* rhombohedral perovskite lanthanum aluminum oxide, N<sub>i</sub> defect, chemical potentials referenced to the elemental phases: HSE06 hybrid DFT (remark: a lower state may be missing; the guest may have taken a host atom's site; not checked against measurements) formation energy at the VBM for charge state -3 17.22 eV
* rhombohedral Bi2Se3 (R-3m), interstitial Li, in the growth that favours it most, with chemical potentials relative to the elements of -1.84 eV for Li: r2SCAN+rVV10 with HSE06 band edges (remark: a lower state may be missing; not checked against measurements) formation energy at the VBM for charge state +1 -0.45 eV, defect formation energy at mid-gap -0.04 eV
* Al8SbAs7 (F-43m), N on As's site, an ordered alloy, on the 24g site with 4 Al neighbours at a mean 2.47 Å, in the growth that favours it most, with chemical potentials relative to the elements of -2.71 eV for N and -0.71 eV for As: r2SCAN with HSE06 band edges (remark: the defect may not keep this charge in a larger cell; not checked against measurements) formation energy at the VBM for charge state -1 4.24 eV, formation energy at the VBM for charge state -2 6.35 eV
* wurtzite beryllia, Gd<sub>Be</sub> defect, under the most favourable growth conditions for the dopant, Δμ_Gd = -0.68 eV and Δμ_Be = -0.16 eV relative to the elemental phases: r2SCAN with HSE06 band edges (remark: the guest's 4f shell is frozen; not checked against measurements) formation energy at the VBM for charge state +1 0.14 eV, formation energy at the VBM for charge state 0 7.95 eV, formation energy at the VBM for charge state -1 16.33 eV, formation energy at the VBM for charge state -2 24.96 eV, defect formation energy at mid-gap 4.92 eV
* monoclinic tungstic oxide (P2<sub>1</sub>/c), N<sub>O</sub> defect, 4e site, 2 × W at avg. 1.97 Å, all Δμ = 0 vs. the pure elements: HSE06 hybrid DFT (remark: an unsure finite-size correction; not checked against measurements) formation energy at the VBM for charge state +7 -5.53 eV
* 3R-molybdenum(IV) sulfide (R3m), Au<sub>Mo</sub> defect, under the most favourable growth conditions for the dopant, Δμ_Au = -0.18 eV and Δμ_Mo = -2.97 eV relative to the elemental phases: r2SCAN+rVV10 with HSE06 band edges (remark: not checked against measurements) formation energy at the VBM for charge state +1 4.19 eV, formation energy at the VBM for charge state 0 4.37 eV, formation energy at the VBM for charge state -1 5.01 eV, formation energy at the VBM for charge state -2 6.25 eV, formation energy at the VBM for charge state -3 7.89 eV, defect formation energy at mid-gap 4.30 eV
* magnesium aluminum oxide spinel (Fd-3m), Pd<sub>Mg</sub> defect, under the most favourable growth conditions for the dopant, Δμ_Pd = -0.09 eV and Δμ_Mg = -5.14 eV relative to the elemental phases: r2SCAN with HSE06 band edges (remark: an unsure finite-size correction; not checked against measurements) formation energy at the VBM for charge state +3 -1.02 eV
* tetragonal perovskite barium titanium oxide, Mn<sub>Ti</sub> defect, chemical potentials referenced to the elemental phases: HSE06 hybrid DFT (remark: the perfect host is probably unstable at 0 K; a hybrid suits this metal reservoir poorly; not checked against measurements) formation energy at the VBM for charge state +1 4.31 eV, formation energy at the VBM for charge state 0 4.67 eV, formation energy at the VBM for charge state -1 6.16 eV, formation energy at the VBM for charge state -2 8.19 eV, formation energy at the VBM for charge state -3 11.49 eV
* GaAlSb2 (P-4m2), S on Sb's site, an ordered alloy, in the growth that favours it most, with chemical potentials relative to the elements of -2.06 eV for S and -0.41 eV for Sb: r2SCAN+rVV10 with HSE06 band edges (remark: not checked against measurements) formation energy at the VBM for charge state +1 0.65 eV, formation energy at the VBM for charge state -1 2.94 eV, defect formation energy at mid-gap 1.19 eV
* InAl3P4 (P-43m), Bi on Al's site, an ordered alloy, in the growth that favours it most, with chemical potentials relative to the elements of 0 eV for Bi and -1.49 eV for Al: r2SCAN with HSE06 band edges (remark: not checked against measurements) formation energy at the VBM for charge state +2 -0.07 eV, formation energy at the VBM for charge state +1 0.47 eV, formation energy at the VBM for charge state 0 1.63 eV, formation energy at the VBM for charge state -1 4.21 eV, formation energy at the VBM for charge state -2 6.84 eV, defect formation energy at mid-gap 1.63 eV
* Aurivillius-phase SBT (Cmc2<sub>1</sub>), Ca<sub>Bi</sub> defect, under the most favourable growth conditions for the dopant, Δμ_Ca = -5.63 eV and Δμ_Bi = -1.58 eV relative to the elemental phases: r2SCAN with HSE06 band edges (remark: not checked against measurements) formation energy at the VBM for charge state +1 0.69 eV, formation energy at the VBM for charge state -1 2.42 eV, defect formation energy at mid-gap 0.54 eV
* 1T-hafnium disulphide, Ag<sub>i</sub> defect, under the most favourable growth conditions for the dopant, Δμ_Ag = 0 eV relative to the elemental phase: r2SCAN+rVV10 with HSE06 band edges (remark: a lower state may be missing; not checked against measurements) formation energy at the VBM for charge state +1 -0.87 eV, defect formation energy at mid-gap 0.05 eV
* orthorhombic magnesium zinc oxide MgZnO<sub>2</sub> (Pmc2<sub>1</sub>), Ru<sub>Mg</sub> defect, alloy with ordered site occupancies, growth conditions best suited to forming the defect, μ_Ru − μ_Ru(elemental) = 0 eV, μ_Mg − μ_Mg(elemental) = -4.15 eV: r2SCAN with HSE06 band edges (remark: the host itself is unstable; the chemical potentials are unsure; an unsure finite-size correction; not checked against measurements) formation energy at the VBM for charge state +3 -2.40 eV
* luzonite Ga3AlAs4 (P-43m), W on Ga's site, an ordered alloy, in the growth that favours it most, with chemical potentials relative to the elements of 0 eV for W and -0.75 eV for Ga: r2SCAN with HSE06 band edges (remark: not checked against measurements) formation energy at the VBM for charge state +3 2.72 eV, formation energy at the VBM for charge state +1 1.89 eV, formation energy at the VBM for charge state 0 2.87 eV, formation energy at the VBM for charge state -1 4.38 eV, defect formation energy at mid-gap 2.72 eV
* zinc-blende boron phosphide (F-43m), Sc<sub>B</sub> defect, under the most favourable growth conditions for the dopant, Δμ_Sc = -3.39 eV and Δμ_B = -0.96 eV relative to the elemental phases: r2SCAN with HSE06 band edges (remark: not converged with the cell's size; not checked against measurements) formation energy at the VBM for charge state +2 5.41 eV, formation energy at the VBM for charge state +1 5.73 eV, formation energy at the VBM for charge state 0 6.33 eV, formation energy at the VBM for charge state -1 8.86 eV, defect formation energy at mid-gap 6.33 eV